Computed values

[MACE-MPA-0 (machine-learned potential)] ordered WGe0.5Si1.5 [P4mm, #99]: G_Hill = 177.7 GPa, VRH Young's modulus = 437.7 GPa, elastic stiffness c11 = 478.9 GPa, elastic stiffness c12 = 186.9 GPa, elastic stiffness c13 = 145.0 GPa, elastic stiffness c33 = 534.9 GPa
[PBE] ReRu [P-3m1, #164]: N(E) within ~0.2 eV of E_F = 0.790 states/eV per atom, ⟨v_F⟩ = 5.472 10⁵ m/s